gallium nitride (GaN), substitutional Sr on the Ga site (Sr_Ga), charge +1, spin 1, about Cs symmetry, nucleus: Ga with 4 N at 1.92 to 1.96 Å, 1.96 Å from the atom with the most spin, mean of 2 alike; DD-PBE0 on HSE06 geometries; CQ(⁶⁹Ga): 22.7 MHz; Voronoi spin population of the atom: -0.007 electrons
monoclinic Ga2O3, substitutional N on the O site paired with substitutional Ge on the Ga site (N_O–Ge_Ga), charge +1, spin 1/2, on the Ga site with 4 O at a mean 1.84 Å and the O site with 3 Ga at a mean 1.87 Å, about C1 symmetry, nucleus: Ga with 4 O at 1.83 to 1.86 Å, 3.42 Å from the atom with the most spin; PBEsol on HSE06 geometries (remark: the sign means little, as η is near 1); CQ(⁶⁹Ga): -16.2 MHz
indium gallium zinc oxide (InGaZnO4) in No. 10, substitutional Mg on the Zn site paired with substitutional Li on the Zn site (Mg_Zn–Li_Zn), Ga and Zn ordered in rows, charge 0, spin 1/2, about C1 symmetry, nucleus: Ga with 5 O at 1.87 to 2.11 Å, 1.91 Å from the atom with the most spin; PBEsol on HSE06 geometries (remark: the sign means little, as η is near 1); CQ(⁶⁹Ga): -8.69 MHz
α-quartz SiO2, interstitial Li paired with substitutional Ga on the Si site (Li_i–Ga_Si), charge +1, spin 1/2, about C1 symmetry, nucleus: Ga with 4 O at 1.74 to 1.93 Å and 1 Li at 2.63 Å, part of the defect, 1.93 Å from the atom with the most spin; PBEsol on HSE06 geometries (remark: HSE06, which gave the structure, may spread the hole too far); CQ(⁶⁹Ga): -37.2 MHz; Voronoi spin population of the atom: -0.004 electrons